Simulation summary

wurtzite aluminum antimonide (P6₃mc, no. 186) by PBEsol => Debye temperature from elastic wave velocities 277.3 K; vs experiment: AlSb (zincblende, F-43m): Debye temperature = 292 K (300 K)
TbYVC2 (Pnma) by PBE => mean atomic volume 17 A^3/atom
magnesium iodide, two-dimensional structure by PBEsol => ionization energy 6.4 eV
chromium silicon telluride, two-dimensional structure by LDA => ionization energy 5.3 eV
ordered Si₀.₅Ge₀.₅ (P6₃/mmc, no. 194) by PBE0@PBE => theoretical energy gap 1.6 eV; vs experiment: Si0.5Ge0.5 (alloy, amorphous): optical gap = 1.45 eV (film, hydrogenated a-Si,Ge:H, about 50 at.% Ge, glow discharge, Tauc plot)
Ge₃C (P2/m, no. 10), +2.4% (001) biaxial strain by PBE+rVV10L => DOS near E_F (about ±0.2 eV) 0.169 states/eV per atom
FeCo₇ (P6̄m2, no. 187), -0.8% (0001) biaxial strain by PBEsol => mean atomic volume 10 A^3/atom
Ba5CoPb3O12 (Cm) by PBE+U => maximum local spin moment 2.530 μ_B
InAl2P2As (I-4m2) by GFN1-xTB (tight binding) => mean atomic volume 23 A^3/atom
VTaNb₂N₄ (P3m1, no. 156) by PET-MAD-S 1.6 (machine-learned potential) => G_H 219.3 GPa, isotropic Young's modulus in the Voigt–Reuss–Hill (VRH) scheme 522.7 GPa, second-order elastic constant C11 545.7 GPa, second-order elastic constant C12 144.8 GPa, second-order elastic constant C13 112.5 GPa, second-order elastic constant C33 723.4 GPa
ordered Mg₀.₅Zn₀.₅SnO₃ (R3, no. 146), +1.5% (0001) biaxial strain by PBE0@PBE => theoretical energy gap 4.3 eV
CoFe2O4 (Fd-3m), -2% biaxial strain in the (001) plane by PBE+U => total magnetic moment per atom 1.9 μ_B/atom; vs experiment: CoFe2O4 (spinel, Fd-3m): saturation moment per atom = 0.521 μB (single crystal, 10 K, flux-grown bulk crystal, partially inverse spinel)